EAM (force field) run on NiAu3 (P4/mmm), -4.5% biaxial strain in the (001) plane finished: energy relative to the unstrained cell = 21.70 meV/atom, mean in-plane stress, positive in tension = -5.713 GPa
r2SCAN+D3(BJ) run on wurtzite BN, under biaxial strain of +0.5% in the (11-20) plane finished: energy relative to the unstrained cell = 0.858 meV/atom, mean in-plane stress, positive in tension = 5.255 GPa